DFT results

Formula & Symmetry & Theory & V/N [Å³/atom] \\
\hline
TiCuAgZn & F$\bar{4}$3m, cubic & r²SCAN & 14.6 \\
CsYCuBr5 & C2/c & r2SCAN+rVV10 & 34.2 \\